TASK on r2SCAN+rVV10 geometries run on 2H-WS2:Br (P63/mmc, 6.25% S-site substitution, [Br] = 2.3×10²¹ cm⁻³), layered bulk, neutral dopants in a periodic supercell, undoped r2SCAN+rVV10 lattice parameters, without SOC (remark: not checked against measurements; its carriers are neither clearly free nor bound) finished: energy of the conduction valley at 0.25 of the way from K to H relative to the band edge (undoped host) = 0.022 eV
LAK on r2SCAN+rVV10 geometries run on 2H-MoSe2:N (P63/mmc, 6.25% Se-site substitution, [N] = 2.0×10²¹ cm⁻³), layered bulk, neutral dopants in a periodic supercell, undoped r2SCAN+rVV10 lattice parameters, without SOC (remark: not checked against measurements; its carriers are neither clearly free nor bound) finished: energy of the conduction valley at 0.25 of the way from K to H relative to the band edge (undoped host) = 0.172 eV, change on doping in the energy of the conduction valley at 0.25 of the way from K to H relative to the band edge = -0.300 eV, depth of the valence valley at K below the valence band edge (undoped host) = 0.313 eV